Computed values

monoclinic ZrO2 (P21/c), Ge on Zr's site next to Sr on Zr's site, charge -1, spin 1/2, about C1 symmetry, nucleus: Sr with 7 O at 2.29 to 2.57 Å, part of the defect, 4.45 Å from the atom with the most spin by hybrid DFT (HSE06) (remark: this charge is never the stable one; the sign means little, as η is near 1) => ⁸⁷Sr QCC (eQV_zz/h) -84.6 MHz, asymmetry parameter η 0.93
baddeleyite-type HfO2, Ta_{Hf}–Sr_{Hf} pair, charge 0, spin 1/2, about C1 symmetry, nucleus: Sr with 7 O at 2.32 to 2.47 Å, part of the defect, 2.37 Å from the atom with the most spin by r2SCAN on HSE06 geometries (remark: the sign means little, as η is near 1) => ⁸⁷Sr QCC (eQV_zz/h) 70.7 MHz